Simulation summary

PET-OMAD-S (machine-learned potential) gives Au2ZrHf [P4mm] a single-crystal elastic constant C44 of 82.34 GPa, a Poisson's ratio ν_H in the Hill approximation of 0.307, a longitudinal acoustic velocity (polycrystalline average) of 3.888 km s⁻¹, a transverse elastic wave velocity in the polycrystal of 2.053 km s⁻¹ and an elastic Debye temperature θ_D of 255.8 K.

PET-OMat-S (machine-learned potential) gives Al3Ag2Ba [P6/mmm] a single-crystal elastic constant C44 of 43.38 GPa, a Poisson's ratio ν_H in the Hill approximation of 0.261, a longitudinal acoustic velocity (polycrystalline average) of 4.458 km s⁻¹, a transverse elastic wave velocity in the polycrystal of 2.534 km s⁻¹ and an elastic Debye temperature θ_D of 300.0 K.

PET-OMAD-S (machine-learned potential) gives BaCsSbBr6 [P312] a single-crystal elastic constant C44 of 3.90 GPa, a Poisson's ratio ν_H in the Hill approximation of 0.360, a longitudinal acoustic velocity (polycrystalline average) of 1.790 km s⁻¹, a transverse elastic wave velocity in the polycrystal of 0.838 km s⁻¹ and an elastic Debye temperature θ_D of 78.81 K.

MACE-MPA-0 (machine-learned potential) predicts that ZnFe2NiN [P4/mmm] has a single-crystal elastic constant C44 of 64.90 GPa, a Poisson's ratio ν_H in the Hill approximation of 0.305, a longitudinal acoustic velocity (polycrystalline average) of 5.761 km s⁻¹, a transverse elastic wave velocity in the polycrystal of 3.050 km s⁻¹ and an elastic Debye temperature θ_D of 458.1 K.